Crystal; System; Theory; Remark; Quadrupole coupling C_Q of ¹⁷O [MHz]; Field-gradient asymmetry η
non-crystalline InGaZnO4 formed by cooling at 270 kelvin per picosecond; "O atom (bonded to 1 In, 1 Ga and 1 Zn; 3.64 Å from the defect) at an O vacancy (charge 0; the missing O was bonded to 2 In and 1 Zn; nearest metals Zn at 1.7 Å, In at 1.9 Å, In at 2.4 Å, Zn at 2.9 Å and Zn at 3.1 Å)"; r2SCAN; "such values missed their lab check; a learned potential made the glass; the sign means little, as η is near 1"; 4.71; 0.91